First-principles data

Ba-Ag-Zn compound BaAgZn in P63/mmc by r²SCAN → CIE 1976 lightness 85, CIELAB a* 1, CIE 1976 b* coordinate 4, metric chroma C*ab 4
LaAgSi2 (lanthanum silver silicide) in P21/m by r²SCAN → CIE 1976 lightness 77, CIELAB a* 2, CIE 1976 b* coordinate 3, metric chroma C*ab 4
Y-Sc-In compound YSc4In15 in P4/mmm by r²SCAN → CIE 1976 lightness 87, CIELAB a* -1, CIE 1976 b* coordinate 7, metric chroma C*ab 7
Ca3Mg in Pm-3m by r²SCAN → CIE 1976 lightness 91, CIELAB a* -4, CIE 1976 b* coordinate 13, metric chroma C*ab 14